DFT results

Within transition-state theory on HSE06-D3(BJ)//r2SCAN+rVV10, the reaction O-H* + InMe3 → O-InMe2* + CH4 (first ligand exchange) on OH/H-terminated Si(100)-(2×1) (one of each per dimer, all OH on the same side of the dimer row) (1.18 nm² supercell) (remark: r2SCAN+rVV10 missed its lab check on barriers) is found to have a log10 of the reaction rate per free site (s⁻¹) from the gas phase at 1 Torr and 100 °C of 4.3, a log10 of the reaction rate per free site (s⁻¹) from the gas phase at 1 Torr and 200 °C of 3.5, a log10 of the reaction rate per free site (s⁻¹) from the gas phase at 1 Torr and 300 °C of 3.1, a log10 of the reaction rate per free site (s⁻¹) from the gas phase at 1 Torr and 400 °C of 2.8, a log10 of the first-order rate constant in s⁻¹ for barrier crossing from the adsorbed state at 100 °C of 6.2 and a log10 of the first-order rate constant in s⁻¹ for barrier crossing from the adsorbed state at 200 °C of 7.9.